Calculated properties

HISS predicts that interstitial carbon near the 4H-SiC(0001)/Al₂O₃ interface (0.5 Å past interface 2 into amorphous Al₂O₃ on the 4H-SiC(0001̄) C face, bonds to 1 C and 3 Si when charged +2, to 2 Al, 1 C and 1 Si when charged -4) (remark: one site in one model; a metastable level in HSE06; includes a wider rearrangement of the stack; its depth differs with its charge; the same calculation in HSE06 missed its lab check) has a +2/+1 trap level above the valence band edge of 4H-SiC of 1.40 eV and a +1/0 trap level above the valence band edge of 4H-SiC of 0.94 eV.
r²SCAN on HSE06 geometries gives Hg on Si's site in 4H-SiC (P63mc) (4H polytype, charge +1, spin 3/2, on the hexagonal site of Si, about C3v symmetry, nucleus: Si with 4 C at 1.88 to 1.89 Å, 3.36 Å from the atom with the most spin, mean of 3 alike) a Voronoi spin population of the atom of -0.001 electrons.
r²SCAN gives an extra Ge atom in amorphous Ta2O5 (charge +2, mean over cells' lowest sites) (remark: a learned potential made the glass) a net Bader charge of Ge of 1.40 e and a net magnetic moment (spin) of 0.0 μB.
r²SCAN+rVV10 gives the reaction H2S(g) → SH* + H* (dissociative adsorption; SH goes to the Ga atom and H to the P atom) at the two atoms of one dimer (bare Ga and bare P) on clean GaP(001)-2×4 with mixed dimers (cell area 2.36 nm²) a change in zero-point energy from the adsorbed initial state to the transition state of -0.10 eV, a ΔE_ZPE of the TS, referenced to infinitely separated reactants of -0.03 eV, a vibrational zero-point contribution to the adsorption energy ΔE_ads in the pre-reaction complex of 0.07 eV and a ΔZPE_rxn (separated reactants → product) of 0.05 eV.
LAK on r²SCAN geometries gives an H atom (neighbours Ga at 1.64 Å (which has 4 O), In at 2.16 Å (5 O); nearest O at 2.61 and 2.66 Å) at an O vacancy holding one H (charge 0; as H on metal; the missing O was bonded to 3 In and 1 Ga; nearest metals Ga at 1.8 Å, In at 2.3 Å, In at 2.5 Å, In at 2.8 Å and In at 3.5 Å) in amorphous In-Ga-Zn oxide (In:Ga:Zn = 10:1:1) (remark: not checked against measurements; a learned potential made the glass; it may ionize in a larger cell; this form is never the stable one in HSE06) a ¹H a_iso of 23.9 MHz, a weakest principal hyperfine coupling to the hydrogen-1 nucleus of 21.3 MHz, a middle eigenvalue of the ¹H hyperfine matrix (ordered by magnitude) of 22.1 MHz and a ¹H hyperfine coupling tensor principal component (largest in magnitude) of 28.3 MHz.
r²SCAN predicts that a Ga atom (bonded to 5 O; 2.68 Å from the defect) at interstitial H (charge -1; as a hydroxyl; nearest metals Ga at 2.5 Å, Zn at 2.5 Å, Zn at 2.6 Å, Ga at 2.7 Å and In at 2.9 Å) in amorphous 1:3:2 indium-gallium-zinc oxide (remark: not checked against measurements; a learned potential made the glass; metals trap two of the electrons, and in HSE06 such forms are almost never as stable as charge +1; includes a lasting rearrangement of the glass; without the cell's charged background, about 0.2 eV higher per unit of positive charge; with the core hole its sign may differ) has a Ga 1s binding energy shift in the initial-state approximation, relative to the Ga mean in the pristine film of -0.16 eV and a change in the atom's initial-state Ga 1s binding energy on introducing the defect of 0.14 eV.
LAK on r²SCAN geometries predicts that Al-doped Zn₂SnO₄ (P₄₁₂₂), 6.25% Al_Zn, 1.5×10²¹ cm⁻³ (neutral impurity under periodic boundary conditions, site surrounded by 6 O, site-symmetry group 2, cell held at the undoped r2SCAN lattice, without spin-orbit coupling) (remark: not checked against measurements) has a ΔE_V on doping (host-core aligned) of -0.082 eV, a fraction of spectral weight preserved at the valence band edge of 87 %, an Al-projected weight of the valence-band edge of 0.1 %, a CBM shift upon doping, with host-core alignment of -0.081 eV, a conduction-band-edge spectral weight after doping of 100 % and an Al contribution to the conduction band minimum of 1.1 %.
HSE06-D3(BJ)//r²SCAN+rVV10 gives the etch step (*Si)2(*SiF)SnF + HF(g) → (*Si)2SnF2 + *SiHF (HF breaking the Sn-Si dimer bond; Sn in place of the reacting Si atom) on F-Si(100) surface (2×1, 1 F on each dimer atom) (cell area 1.18 nm²) (remark: r2SCAN+rVV10 missed its lab check on barriers) an E_a (from the adsorbed state) of 1.53 eV.
r²SCAN predicts that vacancy-mediated ruthenium diffusion in hexagonal Pd₂Si (palladium silicide) (P6̄2m) (on the Pd sublattice, in a pair with one Pd vacancy) (remark: not checked against measurements; activation energies built on it missed their lab check) has a migration energy along [001] of 1.41 eV, an upper bound on the barrier to 3D long-range migration, E_m of 1.63 eV and a highest saddle-point energy for solute jumps, relative to the most stable solute–vacancy pair of 1.41 eV.
rev-vdW-DF2 gives the band of the antisymmetric Hf-O stretch of O bonded to three Hf and Mo (one mode per cell) at the reacting site after the step O-MoO2Cl* + H2O → O-MoO2(OH)* + HCl (earlier: MoO2Cl2 binds at O-H and loses Cl as HCl) on hydroxylated monoclinic HfO2(-111), with 2.3 terminal OH and 2.3 bridging OH per nm² (1.3 nm² cell) (remark: such values missed their lab check in r2SCAN+rVV10; the product may have lower forms; less sure, as it couples to atoms that were held) a ν̃_harm of 568 1/cm.
r²SCAN on HSE06 geometries gives F on N's site next to Mn on Ga's site in wurtzite GaN (P63mc) (charge +1, spin 5/2, about Cs symmetry, nucleus: Ga with 4 N at 1.90 to 1.97 Å, 3.2 Å from the atom with the most spin, mean of 2 alike) (remark: the isotropic part lacks core polarization; in a test radical the isotropic part was over 25% off the all-electron value) a Fermi contact term for ⁶⁹Ga of 13.3 MHz and a ⁶⁹Ga anisotropic hyperfine parameter b (A∥ = a + 2b) of 0.74 MHz.
PBEsol + Landauer transport gives the (448̄1) twin boundary of TaN with the WC structure (remark: the same calculation in r2SCAN missed its lab check on pure metals' clean boundaries; a lower structure may exist; sensitive to the cell, as the crystal has few channels) a resistance-area product of 63.9 fΩ m², a 1 − T̄ (T̄ = mean electron transmission probability) of 74.3 % and an areal Landauer conductance of 0.01163 ×10¹⁵ S/m².